Calculated properties

| formula | space group | system | theory | result | measured |
|---|---|---|---|---|---|
| rock-salt YSe | Fm-3m | - | DFT-PBEsol | lattice constant a 5.691 Å; density 6.051 g/cm³; mean distance to the nearest neighbour 2.845 Å; shortest distance between two atoms 2.845 Å | a = 5.71 Å (rock-salt) |
| Cu4SnP10 | R3m | - | DFT-r2SCAN | lattice constant a 7.274 Å; lattice constant c 17.76 Å | - |
| Pb3S2Se | P-3m1 | - | DFT-PBEsol | lattice constant a 4.218 Å; lattice constant c 20.68 Å | - |
| Hf2AgLaO6 | Pmn21 | substitutional Cl impurity at the O site (site 3 of 4), 1/24 substitution | DFT-PBE | lattice constant a 8.419 Å; lattice constant b 5.892 Å; lattice constant c 5.674 Å; mean distance from the doped site to its 2 nearest neighbours 2.564 Å; change in volume per atom 3.258 % | - |